Calculated properties

TiSbCO5 in P2_1/c / r2SCAN+U+rVV10 / formation energy -2.06 eV per atom
Pd5As3 in P2_1/m / r2SCAN+rVV10 / formation energy -0.38 eV per atom
Ra2LaMoO6 in C2/m / HSE06 hybrid DFT / formation energy -2.71 eV per atom
Al2RuO6 in P42/mnm / r2SCAN meta-GGA / formation energy -2.20 eV per atom
Ba3Ru2O7 in I4/mmm / r2SCAN meta-GGA / formation energy -2.19 eV per atom
Nb3Ag5 in P21/m / r2SCAN meta-GGA / formation energy 0.02 eV per atom
AlSnAsO4 in Pnma / r2SCAN+rVV10 / formation energy -2.08 eV per atom
Ta2CoB2 in Immm / r2SCAN meta-GGA / formation energy -0.69 eV per atom
ScGaSiO5 in P4mm / r2SCAN meta-GGA / formation energy -2.75 eV per atom
AlTiN in P4/nmm / r2SCAN meta-GGA / formation energy -1.11 eV per atom
Rh2ZrS5 in P-1 / r2SCAN+rVV10 / formation energy -0.97 eV per atom
LaMg2AsS5 in P6_3/mmc / r2SCAN+rVV10 / formation energy -1.35 eV per atom
K4FeTe3 in C2/m / r2SCAN meta-GGA / formation energy -0.86 eV per atom
Co2BPSe6 in Pmn2_1 / r2SCAN+rVV10 / formation energy -0.15 eV per atom
Cr4Sb2P3 in Pm / r2SCAN+rVV10 / formation energy -0.39 eV per atom
Gd2Si2O7 in P21/c / r2SCAN meta-GGA / formation energy -3.43 eV per atom